Calculated properties

Mo<sub>4</sub>Ge<sub>3</sub>Si (R3, No. 146) was studied in r2SCAN, where its shear modulus equals 118 GPa and its Young's modulus E equals 297 GPa.
Within Boltzmann equation in r²SCAN+U, MoInO<sub>4</sub> (Cmmm, No. 65) is found to have a relative contribution of phonon coherences to the lattice thermal conductivity at 300 K (BTE, r2SCAN+U) of 2.35 % and a mean relative phonon linewidth at 300 K (BTE, r2SCAN+U) of 2.32 %.
Ti<sub>3</sub>Hf (P6<sub>3</sub>/mmc, No. 194) (temperature: 300) was studied in PET-OMAD, anharmonic (SCPH), on a structure that the potential relaxed and DFT didn't, where its static ω<sub>min</sub> in the supercell (SCPH, ML potential, T = 300 K) equals 35 cm⁻¹, its static ω of the softest cell-doubling phonon (T = 300 K, SCPH, ML potential) equals 43 cm⁻¹, its degree of anharmonicity at 300 K with zero-point vibrations included (SCPH, ML potential) equals 0.26, its vibrational free energy at 300 K from SCPH with a machine-learned potential equals -26.4 meV per atom, its minimum T with no imaginary phonon modes (SCPH + MLIP) equals 0.0 K and its anharmonicity score at 300 K for classical nuclei from SCPH with an ML potential equals 0.26.
Sn3O4 (P42/mbc) was studied in r2SCAN, where its volume equals 17 Å3/atom.
Within rev-vdW-DF2, S<sub>2</sub>AsCl<sub>3</sub> (P-1, No. 2) is found to have a calculated electronic band gap of 0.8 eV.
CuAg<sub>2</sub>AsSe<sub>2</sub>S<sub>2</sub> (Pmn2<sub>1</sub>, No. 31) was studied in HSE06, where its calculated electronic band gap equals 0.9 eV.
Be<sub>3</sub>ZnSe<sub>4</sub> (P-43m, No. 215) (temperature: 300) was studied in HSE06, where its component of the lattice thermal conductivity tensor along c at 300 K (DFT-HSE06, BTE) equals 29.30 W/(m K).
NiLa<sub>2</sub>O<sub>4</sub> (Immm, No. 71) was studied in r²SCAN+U, where its calculated E<sub>g</sub> (direct) equals 1.89 eV.
W<sub>2</sub>CuLaO<sub>8</sub> (P-1, No. 2) was studied in r2SCAN, where its magnetic moment per atom equals 0.0 μB per atom.
Within r2SCAN, Ti<sub>13</sub>ScN<sub>16</sub> (P4/mmm, No. 123) is found to have a spectral width of the transparent region above the lowest plasmon frequency of 0.00 eV, a bandwidth of hyperbolic dispersion of 0.00 eV, a C* value in CIELAB colour space of 7, a color coordinate L* of 65, a CIELAB a* of -6 and a yellowness (b*) of -2.
Within Boltzmann equation in PET-MAD, on a structure that the potential relaxed and DFT didn't, Mg<sub>2</sub>TiO<sub>4</sub> (magnesium orthotitanate) (Fd-3m, No. 227) (temperature: 300) is found to have an average phonon thermal conductivity at 300 K from Boltzmann transport with an ML potential of 27.78 W/(m K), a lattice thermal conductivity along the most conductive direction at 300 K from the Boltzmann transport equation with a machine-learned potential of 27.78 W/(m K), a lowest directional lattice thermal conductivity at 300 K from the Boltzmann transport equation with a machine-learning interatomic potential of 27.78 W/(m K), a ratio of κ<sub>L</sub> along the most conductive direction to that along the least conductive at 300 K (Boltzmann transport, ML interatomic potential) of 1.00, an isotopically pure mean κ<sub>L</sub> at 300 K (MLIP, BTE) of 28.48 W/(m K) and a mean relative phonon linewidth at 300 K (BTE, machine-learning potential) of 0.94 %.
Within isotropic Eliashberg theory in r²SCAN, Zr<sub>3</sub>ScN<sub>3</sub> (Cm, No. 8) (spin-orbit: if heavy) is found to have a superconducting critical temperature T<sub>c</sub> (isotropic Migdal–Eliashberg, r2SCAN, with any spin–orbit coupling correction) of 0.1 K.